First-principles data

NaInO in Cmcm by r²SCAN -> energy width ΔE of the transparent range above the lowest plasmon resonance 0.00 eV, hyperbolic window width ΔE 2.47 eV, C* (CIE L*C*h) 1, color coordinate L* 66, a* (redness/greenness) 0.00, color coordinate b* 1
CsK4Bi2I in P4/mmm by PBE -> ΔEf -0.6 eV atom⁻¹
W4B4C3 in P6_3/mmc by r²SCAN -> cell volume per atom 9 A^3/atom
BeAlF5 in Cmc2_1 by r²SCAN+rVV10 -> εs 4
LiYPd in P-62m by r²SCAN -> ΔEf -0.6 eV atom⁻¹
CaSn in Cmcm by r²SCAN -> rigidity modulus 26 GPa, elastic modulus (E) 64 GPa
CsCuS in Cmcm, element: Cu by PBEsol, harmonic -> PBEsol frequency of the lowest zone-center optical mode (imaginary shown as negative) 33 cm^-1, PBEsol maximum zone-center phonon frequency without the nonanalytic term 431 cm^-1, minimum phonon wavenumber over wave vectors that double the unit cell (DFT-PBEsol, negative when imaginary) 17 cm^-1, GGA-PBEsol frequency of the leading phonon instability (negative, 0 if absent) 0 cm^-1, maximum phonon frequency (PBEsol) 441 cm^-1, mean vibrational frequency calculated with the PBEsol functional 138 cm^-1
BiSbI2 in C2/m by r²SCAN+D4, averaged at 300 K -> average hole effective mass 0.74 m_e